Simulation summary

PBE+D3(BJ) run on Al2AsP (#26), (0 1 0)-oriented surface, 20.4 Å slab (remark: doubtful: it includes the strain energy of another functional's geometry) finished: surface energy = 0.93 J m-2
DFT-PBEsol run on ScInN2 (#141), (0 0 1)-oriented surface, 4.5 Å slab finished: VBM depth below vacuum = 3.85 eV